Calculated properties

(110) ScZrAl surface (I4mm, #107), 11.1 Å thick; r²SCAN; average nearest-neighbor distance 2.930 angstrom; distance between the top and bottom atomic planes of the slab 9.047 angstrom; separation of the closest pair of atoms 2.833 angstrom
Ra2PbTeO6 (Fm-3m); HSE; calculated band gap Eg 2.9 eV
4H-SiC, arsenic dopant on a carbon site (As_{C}) (site 2 of 2), substitution level 1/36; GGA-PBEsol; calculated width of the largest electronic gap close to EF 1.890 eV; calculated ε(lowest unoccupied) − ε(highest occupied) 0.000 eV [experiment: undoped SiC (4H, P63mc): band gap = 3.3 eV (indirect)]
(110) MoIr surface (P4/mmm, #123), 9.7 Å thick; SCAN+rVV10; γ_surf 3.9 J m⁻²